Calculations on cubic RbIr₄Sb₁₂(110) (Im-3) with r²SCAN yield a surface energy γ of 0.84 J m-2.
Calculations on the (110) surface of Cd3ZnSe4 (P-43m) with r²SCAN yield a surface energy γ of 0.37 J m-2.
With r²SCAN, we obtain for cubic sodium tungstate(210) (Fd-3m) a surface energy γ of 0.64 J m-2.
Calculations on the (10-10) surface of MgCd4O5 (P3m1) with r²SCAN yield a surface energy γ of 0.90 J m-2.
Calculations on monoclinic Ba₂TiOF₆(31-2) (C2/m) with r2SCAN+U+rVV10 yield a surface energy γ of 0.49 J m-2.
Calculations on rhombohedral Na₂Sr₂Ag₁₅(0001) (R-3m) with GGA-PBEsol yield a surface energy γ of 0.81 J m-2.
With r2SCAN+U, we obtain for tetragonal NiGeTeO₆(210) (P4₂nm) (remark: may be polar) a surface energy γ of 1.44 J m-2.
Calculations on rhombohedral CdAl₁₀O₁₆(10-11) (R3m) with r²SCAN yield a surface energy γ of 1.54 J m-2.
Calculations on hexagonal MoNiP(21-31) (P-62m) (NSP calculation) with r²SCAN yield a surface energy γ of 2.05 J m-2.
With GGA-PBEsol, we obtain for the (101) surface of ZrMo7 (P4/mmm) a surface energy γ of 3.14 J m-2.
With r²SCAN, we obtain for cubic TiW₃(210) (Fm-3m) a surface energy γ of 3.39 J m-2.
Calculations on rhombohedral Ca₄IrO₆(13-41) (R-3c) with r²SCAN yield a surface energy γ of 1.24 J m-2.
Calculations on the (212) surface of ErNiRh2B (P4/mmm) (no spin) with r²SCAN yield a surface energy γ of 2.35 J m-2.
Calculations on monoclinic SrZrSi₂O₇(011) (P2₁/c) with r2SCAN+rVV10 yield a surface energy γ of 1.29 J m-2.
Calculations on monoclinic Cu₂Al₂TeS₃(11-1) (C2) with r²SCAN yield a surface energy γ of 0.49 J m-2.
Calculations on tetragonal Ti₃Al₂(110) (I4/mmm) with r²SCAN yield a surface energy γ of 1.77 J m-2.
With r2SCAN+rVV10, we obtain for monoclinic In₂Sn(11-2) (C2/m) a surface energy γ of 0.42 J m-2.
Calculations on Fe₂AlB₂ MAB phase(101) with r²SCAN yield a surface energy γ of 2.30 J m-2.
With r²SCAN, we obtain for hexagonal Y₅Ge₃C(11-22) (P6₃/mcm) a surface energy γ of 1.16 J m-2.
Calculations on tetragonal SrMg₆MnO₈(100) (P4/mmm) with r2SCAN+U (remark: may be polar) yield a surface energy γ of 0.45 J m-2.
Calculations on beta-lutetium borate(11-26) with r²SCAN yield a surface energy γ of 1.10 J m-2.
Calculations on orthorhombic lanthanum yttrium oxide(121) (Pnma) with r²SCAN yield a surface energy γ of 1.13 J m-2.
With r²SCAN, we obtain for orthorhombic ditantalum silicide(001) (Pnma) a surface energy γ of 2.64 J m-2.
With r²SCAN, we obtain for tetragonal ordered Hg₀.₈Cd₀.₂Se(118) (I-4m2) a surface energy γ of 0.25 J m-2.
Calculations on the (211) surface of Ag2HgSnTe4 (I-42m) with r²SCAN yield a surface energy γ of 0.29 J m-2.
Calculations on cubic Eu₂RhH₆(110) (Fm-3m) with r²SCAN yield a surface energy γ of 0.67 J m-2.
With r²SCAN, we obtain for orthorhombic ScRhSi₂(010) (Pnma) a surface energy γ of 1.77 J m-2.
Calculations on tetragonal Mg₂HgCdSe₄(101) (I-42m) with r2SCAN+rVV10 yield a surface energy γ of 0.64 J m-2.
Calculations on tetragonal Zr₂Sb(001) (I4/mmm) with r²SCAN yield a surface energy γ of 1.28 J m-2.
With r2SCAN+rVV10, we obtain for monoclinic MgHg₂Te₃(13-3) (Cc) a surface energy γ of 0.33 J m-2.
Calculations on monoclinic BiScO₄(100) (P2/c) with r²SCAN yield a surface energy γ of 1.08 J m-2.
With r2SCAN+rVV10, we obtain for the (110) surface of triclinic (C₄H₄N₂)(C₂I₂) (P-1) a surface energy γ of 0.20 J m-2.